Simulation summary

## the 180° domain wall on (010) in polar orthorhombic (Pca21) HfO2, with the tetragonal pattern reversed and the polar layers in register, which is locally Pbca
HSE06 on r2SCAN+rVV10 geometries results
remark: not checked against measurements
wall energy: -20.8 mJ/m²